Computed values

transition-state theory on rev-vdW-DF2//r²SCAN+rVV10 predicts that the reaction O-H* + Hf(OiPr)4 → O-Hf(OiPr)3* + iPrOH (Hf(OiPr)4 = tetraisopropoxohafnium) at a full inhibitor layer of bis(dimethylamino)dimethylsilane (bound by SiMe2(NMe2)2 + H* → SiC4H12N* + C2H7N; 1.7 per nm²), less one molecule per cell, on amorphous HfO2 with 6.7 OH per nm² (1.19 nm² cell, gas at 10 Pa) (remark: not checked against measurements; crowded by its periodic images; one patch of a glass that a learned potential made; with estimated vibrations) has an Arrhenius activation energy of the reaction from the adsorbed state at 250 °C of 0.32 eV and a common logarithm of the forward reaction rate coefficient (per second, from the adsorbed state) at 250 °C of 10.0.
transition-state theory on rev-vdW-DF2//r²SCAN+rVV10 predicts that the reaction [C6H6N]* + MoCl5 → Cl* + [C6H6N]MoCl4* at a full inhibitor layer of aniline (bound by aniline → C6H6N* + ½ H2; 4.0 per nm²) on (0001) face of ruthenium with atomic oxygen adsorbed in one of every four hcp hollows (2×2 periodicity) (A = 1.76 nm², P = 10 Pa) (remark: not checked against measurements; an unconfirmed saddle; each molecule is taken to wait as the bound ion; the adsorbed precursor is ionized, so this holds only at about one per cell; with estimated vibrations) has a common logarithm of the forward reaction rate coefficient (per second, from the adsorbed state) at 400 °C of -6.1.
optB88-vdW//r²SCAN+rVV10 predicts that MoCl5 adsorbed on a full inhibitor layer of phenylphosphonic acid (bound by PhPO3H2 → PC6H6O3* + ½ H2; 2.0 per nm²), less one molecule per cell, on clean W(110) (A = 1.48 nm² per cell) (remark: not checked against measurements) has a molecular E_ads, negative for exothermic adsorption of -6.06 eV.
transition-state theory on ωB97M-V//r²SCAN+rVV10 gives the reaction CCTBA → Co2(CO)5(C6H10)* + CO (CCTBA = dicobalt hexacarbonyl tert-butylacetylene) on amorphous Si₃N₄ with surface densities of 4.3 NH₂ and 4.3 NH per nm² (A = 1.16 nm², P = 10 Pa) (remark: r2SCAN+rVV10 missed its lab check on sticking probabilities; a lower, reacted state exists; its edge-sharing tetrahedra may be unusually reactive; its electronic state is in doubt; one patch of a glass that a learned potential made; the adsorbed and transition states count from slightly different forms of the surface; the reference surface relaxed to a lower form; the slab has a lower form) an Arrhenius activation energy of the reaction from the adsorbed state at 250 °C of 1.22 eV and a common logarithm of the forward reaction rate coefficient (per second, from the adsorbed state) at 250 °C of 2.8.